wz-GaN:Be,Ge with 25% Be and 25% Ge as percentages of all cation sites, no applied stress, one SQS realization with cell contents Ga24Be12Ge12N48 / HSE (remark: not checked against measurements) / electromechanical coupling kt² 0.7 %
the gas-phase ligand exchange Ti(N(CH3)2)2Cl2 + Si2H6 → TiH(N(CH3)2)Cl2 + CH3N(CH3)SiH2SiH3 / ωB97X-D3(BJ) / reaction entropy at 298 K and 1 bar 31.3 J/(mol K) / zero-point contribution to the reaction enthalpy -0.5 kJ/mol
reaction Ni(CH2CHCH2)2* → Ni(CH2CHCH2)(CH2CHCH)* + H* on Ni-terminated δ-Ni2Si(100) (axes b < a < c) precovered with 7.6 H per nm², slab cell with a surface area of 1.05 nm² / r2SCAN+rVV10//rev-vdW-DF2 (remark: the same calculation in rev-vdW-DF2 missed its lab check on clean surfaces' barriers; the layer rearranges into a higher form than its reference, and a lower one may exist; it binds differently on the clean surface) / energy of the transition state less that on the clean surface, both relative to the gas 0.79 eV
1T-ZrSe2 (monolayer, free-standing), defect: Pd adatom / dielectric-dependent range-separated hybrid r2SCAN / most stable charge with Fermi level in mid gap 0.00 e / only stable charge 0.00 e
amorphous 1:4:1 indium-gallium-zinc oxide, O atom (bonded to 1 In and 2 Ga; 2.76 Å from the defect) at interstitial H (charge -1; as H on metal; nearest metals Zn at 1.6 Å, Ga at 1.8 Å, Ga at 2.4 Å, Ga at 2.8 Å and Ga at 2.9 Å) / r²SCAN (remark: not checked against measurements; a learned potential made the glass; usually not the lowest form at this charge; includes a lasting rearrangement of the glass; without the cell's charged background, about 0.2 eV higher per unit of positive charge; with the core hole its sign may differ) / initial-state O 1s binding-energy shift (relative to its element's mean in the defect-free film) 0.01 eV / initial-state O 1s binding-energy shift (relative to the same atom without the defect) -0.12 eV
wurtzite GaN (space group P63mc), P on N's site next to interstitial N, charge -1, C1 symmetry, atom: the defect's N, with 1 P and 3 Ga as neighbours / r²SCAN / single-atom (Einstein) wavenumber (stiffest axis, with all other atoms held) 850 cm-1 / single-atom (Einstein) wavenumber (middle axis, with all other atoms held) 653 cm-1 / single-atom (Einstein) wavenumber (softest axis, with all other atoms held) 414 cm-1
the gas-phase ligand exchange WH3(O)F + AlH3 → WH4(O) + AlH2F / CCSD(T)//ωB97X-D3(BJ) (remark: not checked against measurements) / reaction enthalpy at 298 K 5.8 kJ/mol
the gas-phase ion-pair formation e⁻ + V(vinyl)4 → V(vinyl)3⁺ (rearranged) + C2H3⁻ + e⁻ / ωB97M-V//ωB97X-D3(BJ) (remark: not checked against measurements) / thermochemical threshold energy at 0 K 8.00 eV
slab model of the monoclinic ZrO2 (001) surface (P21/c, free-standing, 6 cation layers), bare 2×1 supercell of 54 Å² with 1 Ti substituting for Zr, dopants at mid-film / one-shot HSE06 on r2SCAN+rVV10 orbitals and geometries (remark: not checked against measurements; the k-mesh can miss a band edge) / ionisation energy (face with the higher vacuum level) 8.93 eV / ionisation energy (face with the lower vacuum level) 8.87 eV / electron affinity (face with the higher vacuum level) 3.64 eV / electron affinity (face with the lower vacuum level) 3.59 eV / theoretical band gap (counting any surface states) 5.28 eV
H_i near the a-La2O3/a-HfO2 interface, in amorphous La2O3, 5.3 Å away from interface 2, relaxed coordination 1 × La + 1 × O in charge state +1 and 3 × La in charge state -1 / TASK (remark: one site in one model; a metastable level in HSE06; includes a wider rearrangement of the stack; the H stays a proton, with its electrons on the stack's own atoms; the same calculation in HSE06 missed its lab check) / transition level above valence band of amorphous La2O3 (+1/0) 4.18 eV / transition level above valence band of amorphous La2O3 (0/-1) 0.81 eV
amorphous 1:3:2 indium-gallium-zinc oxide, O atom (neighbours Ga at 1.94 Å (which has 4 O), Zn at 1.98 Å (4 O), Ga at 1.99 Å (6 O); 2.19 Å from the defect) at an O vacancy (charge 0; the missing O was bonded to 3 Ga; nearest metals Ga at 1.6 Å, Ga at 2.5 Å, Zn at 2.6 Å, Ga at 2.6 Å and Ga at 3.3 Å), spectrum broadened by 1 eV, photon energies calibrated using the experimental ZnO peak / r2SCAN with a full core hole (remark: not checked against measurements; a learned potential made the glass) / peak cross-section of the O K-edge absorption (1st of 3 peaks) 1.15 Mb / peak cross-section of the O K-edge absorption (2nd of 3 peaks) 0.78 Mb / peak cross-section of the O K-edge absorption (3rd of 3 peaks) 0.79 Mb
(101) surface of α-cristobalite SiO2 with 4.9 Q³ silanols per nm², reaction O-H* + Si(OMe)4 → O-Si(OMe)3* + MeOH (first ligand exchange), A_cell = 1.63 nm² / RPBE//r2SCAN+rVV10 (remark: r2SCAN+rVV10 missed its lab check on barriers; a higher saddle may lie on the way) / activation barrier (from the adsorbed state) 1.58 eV / transition-state energy (relative to the separated reactants) 1.60 eV / reverse barrier (from the adsorbed products) 1.54 eV
reaction Al(N(CH3)2)(iPr-amd)* → Al(N(CH3)2)* + iPr-amd* on Al-terminated Ni2Al3(10-11), iPr-amd: N,N'-diisopropylacetamidinate / r2SCAN+rVV10//rev-vdW-DF2 (remark: the same calculation in rev-vdW-DF2 missed its lab check; a much lower path may exist; DFT didn't follow the whole path) / activation barrier from the adsorbed reactant 1.47 eV
gas-phase EI fragmentation e⁻ + HfCl3{N(SiMe3)2} → HfCl3⁺ + •N(SiMe3)2 + 2 e⁻, hmds: bis(trimethylsilyl)amido / B2GP-PLYP-D3(BJ)//ωB97X-D3(BJ) (remark: not checked against measurements) / thermochemical threshold energy at 0 K 13.06 eV
a-SiO2-coated a-InGaZnO4, O atom (bonded to 1 Si at 1.65 Å and 2 In at 2.15 to 2.18 Å; 3.9 Å from the defect's centre; 1.5 Å into the amorphous SiO2 from the interface) at an O vacancy with added H (charge +3; 1.8 Å into the amorphous InGaZnO4 from the interface) in a stack / PBEsol ΔSCF on HSE06 geometries (remark: atoms' shifts narrowly missed their lab check; one small model of the interface; includes a wider rearrangement of the stack; atoms move off their sites; the passivant doesn't stay bonded at the defect; a lower structure may be missing; a final state kept from drawing electrons into an empty level; includes this model's interface dipole) / core-level O 1s binding-energy shift (relative to the mean line inside the amorphous InGaZnO4 without the defect) 2.02 eV / initial-state part of the O 1s shift (relative to the mean line inside the amorphous InGaZnO4 without the defect) 1.18 eV / final-state (screening) part of the O 1s shift (relative to the mean line inside the amorphous InGaZnO4 without the defect) 0.84 eV
aqueous cleavage of the Si-O bond of Si(OH)3-OPO(OH)2 (a cluster model of phosphosilicate glass) by two HF, 1 M pre-complexed etchant, +3 explicit H2O, associative route / ωB97M-V/SMD//B3LYP-D4 (remark: this method missed its lab check; the change with temperature is unreliable) / Gibbs energy barrier at 80 °C (largest rise from the reactants or any minimum reached first) 38.6 kJ/mol / log10 of the Eyring rate per bond in s⁻¹ (80 °C, 1 mol/L of preassociated etchant) 7.2
initially bare Si0.5Ge0.5(100)-p(2×2) with buckled dimers after adsorption of 3.3 H per nm², 1.23 nm² slab cell / RPBE//r2SCAN+rVV10 (remark: one random arrangement of the alloy; r2SCAN+rVV10 missed its lab check on level shifts) / shift of the vacuum level from the unmodified surface (against the potential deep in the slab) -0.08 eV
bulk Ni crystal (space group Fm-3m), etch reaction Ni(s) + 2 HCl(g) + N2H4(g) → NiCl2(N2H4)(g) + H2(g) / rev-vdW-DF2//r2SCAN+rVV10 (remark: only r2SCAN+rVV10 has a lab check's verdict) / overall reaction energy per atom removed 0.27 eV
Te at the S site of a free-standing 2H-phase Janus MoSSe monolayer / r2SCAN+rVV10 / most stable charge with Fermi level in mid gap 0.00 e
SiHI2 adsorbed on the CO-precovered Si-terminated NiSi2(111) surface (7.8 CO/nm²), slab cell with a surface area of 1.15 nm² / rev-vdW-DF2 (remark: the layer rearranges into a lower form than its reference; an adsorbed state may be short-lived; the layer has a lower arrangement that the search missed; the layer is metastable) / net Bader charge on the adsorbate -0.05 e / work function change on adsorption -0.21 eV / highest harmonic wavenumber of the adsorbate 2174 cm-1
amorphous Ga-Zn-O with Ga:Zn = 1:5, O atom (bonded to 1 Ga and 2 Zn; to 1 Ga and 3 Zn without the defect; 2.78 Å from the defect) at interstitial H (charge -1; as H on metal; nearest metals Zn at 1.6 Å, Ga at 1.7 Å, Ga at 3.1 Å, Zn at 3.2 Å and Zn at 3.4 Å) / LAK on r2SCAN geometries (remark: such values missed their lab check; a learned potential made the glass; usually not the lowest form at this charge) / quadrupole coupling C_Q of ¹⁷O 3.99 MHz
ordered AlSb0.75As0.25 (space group No. 215), P at an interstitial site (P_i), ordered alloy, chemical potentials referenced to the elemental phases / HSE (remark: a lower state may be missing; not checked against measurements) / formation energy with Fermi level in mid gap 2.16 eV / most stable charge with Fermi level in mid gap -1 e / formation energy with Fermi level at valence band top (charge +1) 1.70 eV / formation energy with Fermi level at valence band top (charge -1) 2.87 eV
single Al adatom at a B-type step on Al(111) with Co in every other edge site / transition-state theory on PBEsol (remark: the same calculation in r2SCAN+rVV10 missed its lab check on barriers; the adatom is metastable, as it's lower once it enters or rearranges the surface; the clean slab's structure differs between functionals; the added element's arrangement is assumed; only a scale, as the barrier is under 3 kT) / rate per path of descending the step by a hop (25 °C) 1.2e+12 s⁻¹ / rate per path of descending the step by a hop (100 °C) 1.5e+12 s⁻¹ / rate per path of descending the step by a hop (250 °C) 1.9e+12 s⁻¹ / rate per path of descending the step by a hop (400 °C) 2.2e+12 s⁻¹
Cu + SiCl3I product channel of the gas-phase CuI + SiCl3 reaction / CCSD(T)//ωB97X-D3(BJ) (remark: the same calculation in ωB97M-V missed its lab check on transition metals' reaction enthalpies) / reaction enthalpy at 298 K -28.5 kJ/mol
hafnium oxide (space group No. 29), H-Si pair (H_i–Si_Hf), charge 0, spin 1/2, about C1 symmetry, nucleus: O with 1 Si at 1.64 Å and 2 Hf at 2.19 to 2.21 Å, 1.64 Å from the atom with the most spin / r2SCAN on HSE06 geometries (remark: this charge is never the stable one; the electron may be partly the host's own; in a test radical the isotropic part was over 25% off the all-electron value) / isotropic ¹⁷O hyperfine coupling a -60.4 MHz / axial ¹⁷O hyperfine coupling b (A∥ = a + 2b) -12.8 MHz
intermetallic OsAl (space group No. 221), Hf diffusing by the vacancy mechanism, replacing aluminum, with an aluminum-site vacancy as its partner / r²SCAN (remark: not checked against measurements; in the lowest pair an atom of Os has filled the Al vacancy and left its own site empty) / solute-vacancy binding energy (positive if they attract) 0.15 eV
amorphous Ga-Zn-O with Ga:Zn = 1:1, O atom (neighbours Zn at 1.93 Å (which has 4 O), Ga at 1.94 Å (4 O), Ga at 1.96 Å (5 O); 3.5 Å from the defect) at interstitial H (charge -1; as H on metal; nearest metals Ga at 1.5 Å, Zn at 2.1 Å, Ga at 2.7 Å, Zn at 2.9 Å and Ga at 3.1 Å) / LAK ΔSCF on r2SCAN geometries (remark: not checked against measurements; a learned potential made the glass; usually not the lowest form at this charge; without the cell's charged background, about 0.2 eV higher per unit of positive charge) / core-level O 1s binding-energy shift (relative to its element's mean in the defect-free film) -0.70 eV
GeSe in non-crystalline form, one H2O molecule, most stable location in one simulation box, center-to-nearest-atom distance in undisturbed glass: 2.63 Å, shortest contact: H···Se 2.17 Å / PBE0-D3(BJ) on r2SCAN+rVV10 geometries (remark: not checked against measurements; a learned potential made the glass) / solution energy (from the free gas, negative if bound) -0.46 eV
reaction Hf(N(CH3)2)4(NH3)* → Hf(N(CH3)2)3(NH3)* + N(CH3)2* on Hf/N-terminated HfN(100) / harmonic transition-state theory on rev-vdW-DF2 (remark: this method missed its lab check on barriers) / log10 of the forward rate constant in s⁻¹ (200 °C) 6.4 / log10 of the forward rate constant in s⁻¹ (300 °C) 7.6 / log10 of the forward rate constant in s⁻¹ (400 °C) 8.4 / log10 of the backward rate constant in s⁻¹ (300 °C, per site at unit coverages) 0.4
Mo(111) with subsurface interstitial C, areal carbon concentration 1.9 nm⁻², lowest-energy configuration with the atom in the first 2.15 Å below the surface / rev-vdW-DF2 / largest displacement of a host atom 0.87 Å / strain energy of the host lattice 1.78 eV
Aurivillius-phase strontium bismuth tantalate (space group No. 36), Mn incorporated on the Sr sublattice (Mn_Sr) / r²SCAN / Bader charge of the Mn atom (defect charge +4) 2.05 e / Bader charge of the Mn atom (defect charge +3) 1.99 e / Bader charge of the Mn atom (defect charge +2) 1.93 e / Bader charge of the Mn atom (defect charge +1) 1.77 e / Bader charge of the Mn atom (defect charge 0) 1.53 e
one zirconium atom on free-standing monolayer 1H-MoTe2 with oxygen in place of one tellurium of the upper face / RPBE on r2SCAN+rVV10 geometries (remark: not checked against measurements; assumes that the spin changes freely; at its deepest site the atom has taken the place of one Mo, which it pushed off) / barrier to pass through the sheet from its deepest site 3.86 eV